## Li2Fe3SbO8 (space group P63mc), (10-10) surface
r2SCAN+U results
surface energy γ: 0.9 J m⁻²